Crystal; Symmetry; Theory; Remark; Result
Mg2BiS; R-3m; r2SCAN; -; compression modulus 58 GPa
Fe2ZnCl8; C2/m; r²SCAN+U+rVV10; -; "hole effective mass along b 2.5 m0; m_h* normal to the bc plane 3.8 m0; m_h* (∥ c) 12 m0"
Mg6Ga5Ge; Cmmm; r2SCAN; -; "Ga-4s N(E_F) per eV per Ga atom 0.086; Ga-4p N(E_F) per eV per Ga atom 0.43; Ge-4s N(E_F) per eV per Ge atom 0.071; Ge-4p N(E_F) per eV per Ge atom 0.41"
PtRu2Y4; R-3m; r2SCAN; -; compression modulus 95 GPa
PtSr2O4; Cmce; r2SCAN; -; effective mass of electrons 1.00 m0
SnPbFr; P4/nmm; r2SCAN; -; "plasma frequency 3.59 eV; root mean square (RMS) electron velocity on the Fermi surface 9.59 ×10⁵ m/s; resistivity–mean free path product (ρλ) 38.9 ×10⁻¹⁶ Ω m²; lowest free-carrier plasma energy 0.42 eV; ω_p,max 4.38 eV; ρ × λ (best axis) 26.1 ×10⁻¹⁶ Ω m²"
Hf2Ir5Ga; Pbam; r2SCAN; -; "magnitude of C_Q(Ga) 18.5 MHz; frequency of the uppermost Ga NQR line 9.96 MHz"
Re3Dy2Si5; P4/mnc; r2SCAN; -; N(E_F) with SOC 0.36 per eV per atom
Mn4Sb3Te; P-6m2; r2SCAN; -; "mean atoms-in-molecules (AIM) charge on Mn 0.75 e; mean atoms-in-molecules (AIM) charge on Sb -0.68 e; mean atoms-in-molecules (AIM) charge on Te -0.94 e"
InLaS3; P21/m; r2SCAN; -; atomic volume 24.0 Å³ per atom
Ir4ZrHf2Mg; R-3m; r2SCAN; elastically unstable; crystal density 15.1 g cm⁻³
HoPmK2Te4; P2/m; r²SCAN+rVV10 shifted to the HSE06 gap; 4f levels left out; "computed absorption edge offset above E_g 0.85 eV; direct absorption onset at α = 10 μm⁻¹ 2.84 eV; α_direct at λ = 589 nm 0.094 per μm; ideal solar cell efficiency for a 0.5 μm thick absorber with direct absorption only 8.5 %"
SnBi2AgSe5; Cmc21; r²SCAN+rVV10; -; "average Bader volume per Ag atom 21.8 Å^3; average Bader volume per Bi atom 25.6 Å^3; average Bader volume per Sn atom 20.4 Å^3; average Bader volume per Se atom 30.0 Å^3"
UMg2Li3O6; C2/m; r²SCAN+U; -; "computed minimum direct band gap 2.87 eV; computed E_gap with SO coupling 2.56 eV"
VRhSe4; Cm; r²SCAN+rVV10; -; "L* (CIELAB colour) 73; CIE a* -1; b* value 0.00; C* 1"
CuPt4La; P-6m2; r2SCAN; -; "L* (CIELAB colour) 81; CIE a* 1; b* value 2; C* 2"
M′-type TaSmO4; -; r2SCAN; -; effective mass of electrons 1.60 m0
AlBeFeV; F-43m; r2SCAN; -; "distance between the nearest iron and aluminum atoms 2.43 angstrom; distance between the nearest vanadium and beryllium atoms 2.43 angstrom; distance between the nearest vanadium and iron atoms 2.43 angstrom"
La2CaSe4; P2/m; r²SCAN+rVV10; -; C46 4.3 GPa
BaH4I2O10·2H2O; C2/c; r2SCAN; -; "mean atoms-in-molecules (AIM) charge on Ba 1.73 e; mean atoms-in-molecules (AIM) charge on H 0.64 e; mean atoms-in-molecules (AIM) charge on I 3.59 e; mean atoms-in-molecules (AIM) charge on O -1.17 e"
NiCaBa; C2/m; r²SCAN+rVV10; -; "plasma frequency 2.34 eV; root mean square (RMS) electron velocity on the Fermi surface 3.07 ×10⁵ m/s; resistivity–mean free path product (ρλ) 29.4 ×10⁻¹⁶ Ω m²; lowest free-carrier plasma energy 2.20 eV; ω_p,max 2.42 eV; ρ × λ (best axis) 26.9 ×10⁻¹⁶ Ω m²"
ScBi2K3S6; C2/m; r²SCAN+rVV10; -; "a-axis electron effective mass 0.41 m0; electron effective mass along b 0.42 m0; conduction-band effective mass normal to the (001) plane 23 m0"
C30H24CoN8O10; P-1; r²SCAN+rVV10; -; "C11 47.4 GPa; C12 40.5 GPa; C13 26.5 GPa; C22 81.6 GPa; C23 25.3 GPa; C33 38.3 GPa"
La2B4O9; P-1; HSE06; -; "computed minimum direct band gap 6.91 eV; computed E_gap with SO coupling 6.88 eV"
Al2HgCsCl8; R-3; r²SCAN+rVV10; -; "E_above_hull 81 meV atom⁻¹; cohesive energy 3.36 eV per atom; crystal density 3.24 g cm⁻³; SOC-corrected formation energy -1.726 eV per atom"
Co2MgAgF8; Amm2; HSE06; -; computed minimum direct band gap 0.88 eV
LaYSn; I4/mmm; r2SCAN; -; "shear elastic modulus 31.5 GPa; Young's modulus 79.0 GPa; Poisson's ratio σ 0.25; crystal density 5.90 g cm⁻³; bulk modulus (K) 53.0 GPa; elastic anisotropy index Aᵁ 0.34"
AlCoFe2; Immm; r²SCAN + spin-orbit coupling; -; "magnetocrystalline anisotropy energy per unit volume 0.90 MJ/m³; magnetic anisotropy energy (MAE) 0.088 meV per magnetic atom; anisotropy field 1.4 T; magnetic hardness parameter κ 0.67; theoretical limit of the magnetic energy product (BH)_max 504 kJ/m³; spin magnetization 1.59 T"
Zr2CoCu; Fm-3m; r2SCAN; -; "L* (CIELAB colour) 73; CIE a* 3; b* value 5; C* 5"
AlW3; Cmmm; r2SCAN; -; average imaginary part of the interband relative permittivity (800–2500 nm) 29
Ru2La3Ge7; Cmmm; r2SCAN; -; atomic volume 21.3 Å³ per atom
Zr5Si2Te; I4/mcm; r2SCAN; -; compression modulus 131 GPa